Computed values

At the hybrid DFT (HSE06) level, an O atom (bonded to 1 Si at 1.59 Å and 1 In at 2.05 Å with an angle of 128°; 1.8 Å into the amorphous SiO2 from the interface) in a stack of model 2 of the amorphous SiO₂/amorphous InGaZnO₄ heterostructure (remark: one small model of the interface) shows a q_O (IAO, ground state) of -0.93 e.
According to B2GP-PLYP-D3(BJ)//ωB97X-D3(BJ), the gas-phase dissociative ionization e⁻ + Ni(vtms)(CO)2 → Ni(vtms)(CO) + CO⁺ + 2 e⁻ (vtms: vinyltrimethylsilane) (remark: not checked against measurements) has a thermodynamic threshold energy at 0 K of 15.77 eV.
According to r²SCAN+rVV10//rev-vdW-DF2, the ligand-loss step on N/Ti-terminated TiN(100) (Ti(N(CH₃)₂)Cl₂* → TiCl₂* + N(CH₃)₂*) (remark: the same calculation in rev-vdW-DF2 missed its lab check) has an activation energy from the adsorbed reactant of 1.63 eV.
At the HSE06 on r²SCAN geometries level, an O atom (bonded to 3 In; 3.22 Å from the defect) at interstitial H (charge +1; as a hydroxyl; nearest metals Zn at 2.5 Å, In at 2.7 Å, In at 2.8 Å, In at 3.2 Å and In at 3.2 Å) in a-InGaZnO (In:Ga:Zn = 2:1:1) (remark: such values missed their lab check; a learned potential made the glass) shows a ¹⁷O quadrupole coupling C_Q (eQV_zz/h) of 6.49 MHz.
According to hybrid DFT (HSE06), V_N near the Al₂O₃/Al₀.₂₅Ga₀.₇₅N(0001) interface (1.5 Å into the Al0.25Ga0.75N from interface 1, the Ga face, (0001), of Al0.25Ga0.75N against Al2O3, at a site bonded to 1 Al + 3 Ga) (remark: one site in one model) has a net magnetic moment (spin only) in charge state 0 of 1 Bohr magnetons, a d_min(Ga–Ga) across the vacancy, q = 0 of 2.81 Å and a largest Hirshfeld atomic magnetic moment, on Ga, in charge state 0 of 0.29 Bohr magnetons.
According to DFT (LDA), a Janus WSSe monolayer (Se-W-S, S facing up) on a single WSe₂ layer in AbA CbC registry (sites lettered from the bottom, anions in capitals, strained to a common lattice) (remark: not checked against measurements) has a computed electronic band gap of 1.41 eV.
According to r²SCAN+rVV10, Mo adatom (single) on Mo(110), top layer Mo_3Ir in composition (remark: the added element's arrangement is assumed) has a shortest adatom–Ir bond length at the global-minimum site of 2.42 Å, a h_ad at the global-minimum site (zero at the clean surface's outermost atom) of 1.54 Å, an atoms-in-molecules (AIM) charge at the lowest-energy site of 0.13 e and an absolute Hirshfeld spin moment of the adatom at its most stable site of 0.00 Bohr magnetons.
At the r²SCAN+rVV10 level, the reaction Hf(NMe2)4 → C8H23HfN4* + H* (by C-H scission; Hf(NMe2)4 = tetrakis(dimethylamido)hafnium) at a full inhibitor layer of 3-hexyne (bound by hexyne → C6H9* + ½ H2; 2.7 per nm²), less one molecule per cell, on bare Cu(111) (1.48 nm² cell) (remark: not checked against measurements; the inhibitors move aside, over an unknown barrier) shows a reaction energy with the products still adsorbed, referenced to the separated reactants of -0.27 eV.
According to PBE0-D3(BJ), the gas-phase reaction TiCp2Cl2 + H2O → TiCpCl2(OH) + CpH (remark: not checked against measurements) has a ΔH_rxn at 298 K of -1.3 kJ mol⁻¹ and an entropy change of the reaction at 298 K and 1 bar of 58 J/(mol K).
According to r²SCAN+rVV10, the reaction Ge2H6(g) → GeH3* + GeH3* (dissociative adsorption; GeH3 goes to the Sn atom and GeH3 to the Ge atom) at the two atoms of one dimer (bare Ge and bare Sn) on Ge(001)-(2×1):H surface, apart from the reacting sites (2.56 nm² cell) has a ZPE contribution to the surface reaction barrier E_a, referenced to the adsorbed reactant of -0.07 eV, a ZPE(TS) − ZPE(separated reactants) of -0.06 eV and a ZPE(adsorbed state before reaction) − ZPE(separated reactants) of 0.01 eV.
At the transition-state theory on r²SCAN+rVV10 level, the reaction Mo(CO)6 → Mo(CO)5* + CO at a full inhibitor layer of hexafluoroacetylacetone (enol) (bound by Hhfac + NH2* → C5HO2F6* + NH3; 1.7 per nm²), less one molecule per cell, on amorphous Si₃N₄ with 4.3×10¹⁴ cm⁻² NH₂ and 4.3×10¹⁴ cm⁻² NH (1.16 nm² cell, gas at 10 Pa) (remark: not checked against measurements; its edge-sharing tetrahedra may be unusually reactive; one patch of a glass that a learned potential made; the slab has a lower form; with estimated vibrations) shows a log10(A / s⁻¹) for the reaction from the adsorbed state at 250 °C of 12.2 and a log10 of the forward rate constant from the adsorbed state (s⁻¹) at 250 °C of -3.0.
At the DFT (r2SCAN) level, an O atom (bonded to 3 Ga; 3.00 Å from the defect) at an O vacancy holding one H (charge +1; as H on metal; the missing O was bonded to 3 Ga; nearest metals Ga at 2.0 Å, Ga at 2.4 Å, Ga at 2.5 Å, Ga at 3.1 Å and Zn at 3.5 Å) in Ga-Zn-O in the amorphous phase (Ga:Zn at. ratio 5:1) (remark: not checked against measurements; a learned potential made the glass; without the cell's charged background, about 0.2 eV higher per unit of positive charge; with the core hole its sign may differ) shows an O 1s BE shift (initial state only) vs. mean O BE of the defect-free film of 0.05 eV and an initial-state contribution to the O 1s binding energy shift, referenced to the same atom with no defect present of 0.08 eV.
At the rev-vdW-DF2//r²SCAN+rVV10 level, atomic O adsorbed on α-cristobalite SiO2(101) with 4.9 NH2 per nm² (coverage 0.61 per nm², reacted: NOH2 (with NH2 from the surface, on Si)) (remark: not checked against measurements; the surface is metastable, as it has a lower form; other products may be lower) shows a reactive adsorption energy from the gas (negative if exothermic) of -3.49 eV.
According to HSEsol, Mg incorporated on the Al sublattice in sapphire (Al₂O₃) (in its lowest form at each charge) (remark: not checked against measurements) has an algebraically smallest eigenvalue of P_ij, the elastic dipole tensor, in the -1 charge state with E_F at the valence-band edge (positive if the crystal expands) of 1.1 eV, an intermediate principal component of the defect elastic dipole in charge state -1, Fermi energy at the valence-band maximum, positive for a defect that expands the host of 10.7 eV and a largest elastic dipole eigenvalue at charge -1, Fermi energy at the valence-band maximum (positive if the lattice expands) of 10.7 eV.
According to ωB97M-V//ωB97X-D3(BJ), the gas-phase dissociation HfH3⁺ → HfH2 + H⁺ (remark: not checked against measurements; spin-contaminated) has a fragmentation energy at 0 K of 9.29 eV.
According to detailed balance with unit sticking on RPBE//rev-vdW-DF2, RhF5 adsorbed on Si-terminated MnP-type RhSi(011) (axes b < a < c) (remark: the same calculation in rev-vdW-DF2 missed its lab check on binding energies) has a lg(k_des/s⁻¹) at T = 200 °C of -39.4, a lg(k_des/s⁻¹) at T = 300 °C of -29.4 and a lg(k_des/s⁻¹) at T = 400 °C of -22.4.
According to r²SCAN-D4//ωB97X-D3(BJ), dissociative electron attachment to gas-phase FeF₂(CO) yielding FeF(CO)⁻ + F (remark: not checked against measurements) has a thermodynamic threshold energy at 0 K of 3.22 eV.
According to r²SCAN+rVV10 on rescaled r²SCAN geometries, H bound to the C vacancy in TiC in Fm3̄m (H next to 6 Ti, including the vacancy's formation, H taken from H2 gas, removed C referred to the pure element) (remark: not checked against measurements) has an energy of solution ΔE_sol (ZPE not included) of -0.11 eV and a heat of solution with the ZPE correction calculated in r2SCAN of -0.10 eV.
At the transition-state theory on r²SCAN+rVV10 level, the reaction [C2H3O2]* + MoCl5 → Cl* + [C2H3O2]MoCl4* at a full inhibitor layer of acetic acid (bound by AcOH → C2H3O2* + ½ H2; 6.8 per nm²), less one molecule per cell, on bare Co(0001) (1.47 nm² cell, gas at 10 Pa) (remark: not checked against measurements; from a constrained structure, not a true saddle; the adsorbed precursor is ionized, so this holds only at about one per cell; the rate leaves out the wait in a deeper state, so may be far too fast; the top may be a constrained point on the way into the layer; with estimated vibrations) shows a log10(A / s⁻¹) for the reaction from the adsorbed state at 400 °C of 12.2 and a log10 of the forward rate constant from the adsorbed state (s⁻¹) at 400 °C of 9.9.
According to r²SCAN with spin–orbit coupling + Boltzmann transport with a constant mean free path, Sr3Hg2 in P4/mbm (r2SCAN structure) (remark: the same calculation in r2SCAN missed its lab check; a lower, magnetic state may exist; the mean Hall coefficient's sign depends on the scattering that is assumed) has a 295 K ordinary Hall coeff. (low field, B along a, − for electrons, + for holes) of 2.10 ×10⁻¹⁰ m³/C, a R_H (ordinary, B → 0, B ∥ c, T = 295 K, negative if electron-like) of 0.777 ×10⁻¹⁰ m³/C and an orientationally averaged weak-field ordinary Hall coefficient at 295 K of 1.66 ×10⁻¹⁰ m³/C.
According to CCSD(T)//ωB97X-D3(BJ), e + SnH₂(pyridine) → SnH₂⁻ + pyridine (dissociative attachment, gas phase) (py: pyridine) (remark: not checked against measurements) has a thermodynamic threshold energy at 0 K of -0.22 eV.
At the LC-ωPBE-D3(BJ)/SMD//B3LYP-D4 level, the aqueous cleavage of the Si-O bond of Si(OH)-O at a corner of the prism Si6O9, on the edge between its two triangles, whose other corners bear H (a cluster model of SiO2) by HF (3 further explicit waters, etchant at 1 mol/L, associative path) (remark: this method missed its lab check) shows a Gibbs free energy barrier at 25 °C (largest rise from the reactants or any preceding minimum) of 65.2 kJ mol⁻¹ and a base-10 logarithm of the per-bond Eyring rate in s⁻¹ at 25 °C and an etchant concentration of 1 mol L⁻¹ of 1.4.
At the DFT (r2SCAN) level, the polar Pca2₁ phase of ZrO₂ with 6.25 cat.% Sc and F on 3.12% of anion sites (stress-free, one quasi-random Zr30Sc2O62F2 cell, single domain, axis 1 the long one and 3 along the polarization as counted from fluorite) (remark: not checked against measurements) shows a second-order elastic constant C44 of 84 GPa, a second-order elastic constant C55 of 82 GPa and a second-order elastic constant C66 of 117 GPa.
According to r²SCAN-D4//ωB97X-D3(BJ), gas-phase Pt(CO)₂(OH₂) fragmentation yielding Pt(CO)₂ and H₂O (remark: not checked against measurements) has a BDE at 0 K of 0.24 eV.